Within r²SCAN+U+rVV10, Ba8Y4CuW3O24 (space group I4/mmm) is found to have a volume of 15 Å³/atom.
Mg3Se2S (space group P-3m1) was studied in diffusion Monte Carlo on cohesion (with LDA's fixed nodes, against r²SCAN+rVV10), where its correction by diffusion Monte Carlo to the cohesive energy equals -0.15 eV per atom.
Within DFT-r2SCAN, TiRh8 (space group I4/mmm) is found to have a density of 11.60 g/cm³, an energy above competing phases of 41 meV/atom, a cohesive energy of 5.63 eV/atom and a states at Fermi level of 1.06 per eV per atom.
Mg2OsH4 (space group Cmcm) was studied in r²SCAN+rVV10, where its density equals 5.74 g/cm³, its energy above competing phases equals 3 meV/atom and its cohesive energy equals 3.43 eV/atom.
Y3Pt (space group Pnma) (non-spin-polarized) was studied in DFT-r2SCAN, where its formation energy equals -0.7 eV/atom.
Within the RPA on the volume (on r²SCAN's orbitals), Ni5B3 (space group I4/mcm) is found to have a volume by the RPA of 8.71 Å³ per atom.
Ti4FeSb2 (space group I4/mcm) was studied in DFT-r2SCAN, where its net magnetic moment equals 0.0 μB/atom.
CsK2PrSb2O6 (space group P-3) was studied in r²SCAN+rVV10, where its bulk modulus equals 36 GPa.